With HSE06, we obtain for Hf_Al–V_Al in theta-aluminum oxide a transition level above valence band (+1/0) of 0.92 eV, a transition level below conduction band (+1/0) of 5.65 eV, a transition level above valence band (0/-1) of 1.32 eV, a transition level below conduction band (0/-1) of 5.25 eV, a transition level above valence band (-1/-2) of 1.94 eV and a transition level below conduction band (-1/-2) of 4.63 eV. With DD-RSH-CAM, we obtain for S on Al's site in BaAl4S7 (Pmn21) (site 4b at 0.25 0.18 0.42) (remark: further charges may be stable) a transition level above valence band (+3/+2) of 1.08 eV, a transition level below conduction band (+3/+2) of 3.85 eV, a transition level above valence band (+2/+1) of 1.09 eV, a transition level below conduction band (+2/+1) of 3.83 eV, a transition level above valence band (+1/0) of 1.51 eV and a transition level below conduction band (+1/0) of 3.41 eV. With HSE06, we obtain for the point defect F_i in ferroelectric lithium tantalate (remark: further charges may be stable) a transition level above valence band (+3/+1) of 1.47 eV, a transition level below conduction band (+3/+1) of 3.94 eV, a transition level above valence band (+1/-1) of 2.44 eV and a transition level below conduction band (+1/-1) of 2.96 eV. With HSE06, we obtain for the point defect Li_Be in Be1 Cd4 S5 (I-4) a transition level above valence band (+1/-1) of 0.48 eV and a transition level below conduction band (+1/-1) of 2.12 eV.